formula  symmetry  functional  n-type Fermi-level limit below EC [eV]  p-type pinning energy relative to the VBM [eV]
Ag2Ga2SeS3  C2  the study of doping limits (r²SCAN, against HSE06's band edges)  0.531  -0.02
Th3N4  R-3m  the study of doping limits (r²SCAN, against HSE06's band edges)  -0.13  0.75
rhombohedral Sb₂SiTe₄  R3̄m, #166  the study of doping limits (r²SCAN+rVV10, against HSE06's band edges)  0.824  0.56
triclinic Rb₂AgPS₄  P1̄, #2  the study of doping limits (r²SCAN, against HSE06's band edges)  1.66  0.28